Calculated properties

HSE06 (relaxed in HSE06) predicts that fluorine substituting for oxygen in amorphous InGaZnO4 with a low density of 5.24 g/cm³ (at an O position whose bonds measured 1.99 and 2.00 Å to Zn and 2.05 and 2.16 Å to In before the defect was created) (remark: a learned potential made the glass; not checked against measurements; one site in one model; includes a lasting rearrangement of the glass) has a reaction energy of filling the O vacancy (negative if favourable) (from ½F2, charge 0 when empty and +1 when filled, Fermi level at the conduction band minimum) of -4.27 eV and a reaction energy of filling the O vacancy (negative if favourable) (from ½F2, charge +2 when empty and +1 when filled, Fermi level at the conduction band minimum) of -4.81 eV.